DFT results

Formula & Space group & Functional & ΔH$_{f}$ [eV/atom] \\
\hline
triclinic NaTlHg$_{2}$Cl$_{8}$ & P-1, no. 2 & r2SCAN+rVV10 & -1.07 \\
NbSbF10 & P-1 & r2SCAN+rVV10 & -2.91 \\
monoclinic La$_{2}$Ni$_{2}$Al & C2/c, no. 15 & DFT-r2SCAN & -0.41 \\
orthorhombic Na$_{3}$Dy$_{2}$(BO$_{3}$)$_{3}$ & Amm2, no. 38 & DFT-r2SCAN & -2.90 \\
monoclinic HgBrCl & P2$_{1}$/m, no. 11 & r2SCAN+rVV10 & -0.69 \\
MgHf3In4 & Pmna & DFT-r2SCAN & -0.21 \\
orthorhombic SrPtGa & Pnma, no. 62 & DFT-r2SCAN & -0.87 \\
LaRhAl4 & Cmcm & DFT-r2SCAN & -0.70 \\